Calculations on interstitial H near the interface of Al2O3 on Si(001) (1.0 Å into the amorphous Al2O3 from interface 2, the lower (001) face of Si against Al2O3, bonded to 1 O at charge +1, bonded to 1 Si at charge -1) with HISS (remark: one site in one model; one charge is only metastable; its rebonding leaves an atom further out short of a bond; its depth differs with its charge; the same calculation in HSE06 missed its lab check) yield an ε(0/-1) − E_VBM, Si of -0.18 eV.

With HSE06, we obtain for interstitial H near the interface of SiO2 on Si(001) (0.5 Å into the Si from interface 1, bonded to 2 Si at charge +1, bonded to 1 Si at charge -1) (remark: one site in one model; its depth differs with its charge; this method missed its lab check) an ε(+1/0) − E_VBM, Si of 0.79 eV, an energy from the +1/0 defect level up to the conduction band minimum of silicon of 0.33 eV, a (+1/0) charge transition level above the VBM of amorphous SiO2 of 4.39 eV, an E_c − E(+1/0), amorphous SiO2 of 3.08 eV, an ε(0/-1) − E_VBM, Si of 0.84 eV and an energy from the 0/-1 defect level up to the conduction band minimum of silicon of 0.28 eV.

Calculations on P occupying a lattice site of Si with additional H near the interface between a film of HfO2 and its Si(001) substrate (0.4 Å below the upper HfO2/Si(001) interface (interface 1), in the Si) with r²SCAN (remark: one site in one model; the passivant doesn't stay bonded at the defect; includes a wider rearrangement of the stack; the same calculation in HSE06 missed its lab check) yield an ε(+2/0) − E_VBM, Si of 0.03 eV.

With HISS, we obtain for an O vacancy near the interface in HfO2/SiO2/Si(001) (0.1 Å deep in a-HfO2, measured from interface 3, the 2nd SiO2/HfO2 interface, coordinated by 2 Hf and 1 Si) (remark: one site in one model; a metastable level in HSE06; a lower structure may be missing; the same calculation in HSE06 missed its lab check) an ε(+2/+1) − E_VBM, Si of 1.31 eV.

Calculations on nitrogen vacancy (V_N) in the vicinity of the Si3N4/Si(111) interface (z = 1.2 Å into a-Si3N4 (z = 0 at interface 1), bonding neighbors: 3 Si) with HISS (remark: one site in one model; a metastable level in HSE06; the same calculation in HSE06 missed its lab check) yield an ε(0/-1) − E_VBM, Si of 0.26 eV.

Calculations on interstitial H near the interfaces of ZrO2 on an interfacial SiO2 layer on Si(001) (in amorphous ZrO2, 1.0 Å away from interface 3, the second interface between SiO2 and ZrO2, in charge state +1 bonded to 1 O, in charge state -1 to 2 Zr) with r²SCAN (remark: one site in one model; one charge is only metastable; the H stays a proton, with its electrons on the stack's own atoms; not converged with the cell's size; its depth differs with its charge; the same calculation in HSE06 missed its lab check) yield an ε(0/-1) − E_VBM, Si of -1.30 eV.

With TASK, we obtain for a regular Si-Si bond with added N near the interface of Si4O5N2 on Si(001) (1.0 Å into the Si from interface 1) (remark: one site in one model; the same calculation in HSE06 missed its lab check) an ε(0/-1) − E_VBM, Si of 0.11 eV.